formula & space group & system & functional & result \\
\hline
(010)-oriented Y$_{6}$Bi$_{5}$Se surface & C2/m, monoclinic & Y$_{2}$Bi$_{2}$-terminated, with Y$_{2}$BiSe beneath & r²SCAN+rVV10 & mean tensile surface stress (τ$_{11}$ + τ$_{22}$)/2 1.4 N/m \\
(100)-oriented Sr$_{2}$CoGe$_{2}$O$_{7}$ surface & P$\bar{4}$2$_{1}$m, tetragonal & O-terminated, with Sr beneath & r²SCAN+U & shift of the outer O atoms toward the vacuum, relative to the slab midplane -0.31 angstrom \\
Na$_{2}$NbO$_{2}$(AsO$_{4}$) & C2/c, monoclinic & (110) surface, terminated by 2 O, with Na beneath & DFT-r2SCAN & offset of occupied surface levels above the VB edge 0.51 eV; mean tensile surface stress (τ$_{11}$ + τ$_{22}$)/2 0.7 N/m \\
Mg2Sn2AsP3 & C2 & (11-1) surface, ending in MgSnP2 over MgSnAsP, from the bulk band edges & DFT-HSE06 & ionisation energy 5.64 eV \\